First-principles data

Crystal; Space group; Case; Functional; Result
Ta5Zr; Cmmm, no. 65; using the Ta5Nb cell parameters; r2SCAN meta-GGA; "average nearest-neighbor distance ⟨dNN⟩ 2.813 angstrom; ⟨d⟩ from the Zr site to its 8 NNs 2.903 angstrom"
Rb4AuBr3; Cmmm; on the lattice of Cs4AuBr3; HSE06 hybrid DFT; "average nearest-neighbor distance ⟨dNN⟩ 3.668 angstrom; ⟨d⟩ from the Rb site to its 6 NNs 3.689 angstrom"